Simulation summary

crystal; space group; method; N(E) within ~0.2 eV of E_F [states/eV per atom]
Zr3VIn2C2 (zirconium vanadium indium carbide); No. 156; TM; 0.410